Computed values

| crystal | space group | method | density [g/cm³] | cohesive energy [eV/atom] | states at Fermi level [per eV per atom] | lab value |
|---|---|---|---|---|---|---|
| TaP | P63/mmc | DFT-r2SCAN | 10.99 | 6.20 | 0.57 | TaP (tetragonal, I41md): density 11.15 g/cm³ |